DFT results

ThRu2P2 (No. 62); DFT-HSE06; calculated minimum direct band gap: 0.67 eV; calculated band-gap energy (incl. SOC): 0.55 eV
Sr3Hf4N7 (No. 11); DFT-r2SCAN; bulk elastic modulus: 154 GPa
ZrPdAgAu (Pmn21), (010) surface; DFT-r2SCAN; ΔE_ads of undissociated H2 at the r²SCAN level: -0.35 eV
Cs2BiInS4 (No. 13); the study of doping limits (r²SCAN+rVV10, against HSE06's band edges); p-type Fermi-level pinning energy above the valence-band maximum: 0.34 eV; depth of the n-type pinning level below the bottom of the conduction band: 0.99 eV; higher of the two doping limits, each measured into the gap from its band edge: 0.99 eV
LaMn2Ni3(131) surface (No. 65); DFT-r2SCAN; surface energy σ: 1.53 J m-2
Mn6Fe4Ge5Si (No. 38); DFT-r2SCAN; maximum magnetic moment on an individual atom: 3.43 μ_B; magnetic polarization J: 1.56 T; Fermi-level spin polarization magnitude: 46 %; energy gain of the FM state over the most stable alternative spin configuration: 30 meV per magnetic atom
InHf29N40 (No. 8); DFT-r2SCAN; formation energy per atom: -1.78 eV atom⁻¹
Pr3RhTe4 (No. 9); r²SCAN+rVV10; density: 7.52 g/cm3; signed distance to the hull of all other phases (positive above): -43 meV per atom
CsNi14Al8P2 (P4/mmm); DFT-r2SCAN; density: 6.09 g/cm3; signed distance to the hull of all other phases (positive above): 37 meV per atom; E_coh: 4.62 eV atom⁻¹; density of states at the Fermi energy: 0.45 per eV per atom
Mg6Cu16Si7(331) surface (No. 225); DFT-PBEsol; surface energy σ: 1.35 J m-2
Li6O2Te(110) surface (No. 62); DFT-r2SCAN; surface energy σ: 0.70 J m-2
BeCN2 (No. 36); DFT-r2SCAN; calculated E_gap: 1.32 eV